Simulation summary

* free-standing (101) slab of polar orthorhombic (Pca21) ZrO2 with 12 cation layers, polar axis ∥ c, adsorbate-free, P+ and P− faces refer to the as-cut slab: r2SCAN+rVV10 (remark: not checked against measurements; the film left that phase as it relaxed, and what it became depends on the search) layer-averaged bond length for cation layer 7 (layer 1 at the positive polar face) 2.152 Å, layer-averaged bond length for cation layer 8 (layer 1 at the positive polar face) 2.155 Å, layer-averaged bond length for cation layer 9 (layer 1 at the positive polar face) 2.141 Å, layer-averaged bond length for cation layer 10 (layer 1 at the positive polar face) 2.144 Å, layer-averaged bond length for cation layer 11 (layer 1 at the positive polar face) 2.106 Å, layer-averaged bond length for cation layer 12 (layer 1 at the positive polar face) 2.081 Å